isolated Mg adatom at the B-type step (triangular microfacet) on Al(111)
functional: r2SCAN+rVV10
remark: this method missed its lab check on metal adatoms
adsorption energy at the step foot, relative to the free atom (negative = bound): -1.753 eV